Calculated properties

clean m-HfO2(001), F atom (bonded to 2 Hf of the surface; one of 3 alike) of reacted NF3 (split into N (on O) and 3 × F (on Hf)), coverage 0.95 × 10¹⁴ cm⁻² by PBEsol ΔSCF on r2SCAN+rVV10 geometries (remark: its lab check passed, but had no case like this; the surface is metastable, as it has a lower form; other products may be lower) -> core-level F 1s binding energy (from the vacuum level of the adsorbate-free surface, calibrated to one measured line) 690.58 eV